Computed values

Calculations on a surface Zn atom (bonded to 3 O; 1.7 Å below the adsorbate-free surface's top heavy atom) beside intact adsorbed SiMe3(NHSiMe3) on clean a-InGaZnO4 slab (adsorbed at an areal density of 0.86/nm²) with PBEsol ΔSCF on r²SCAN+rVV10 geometries (remark: its lab check passed, but had no case like this; one small patch, and a learned potential made the glass; a bond of the surface opens) yield a Zn 2p3/2 relative binding energy (substrate line set to zero) of 0.87 eV.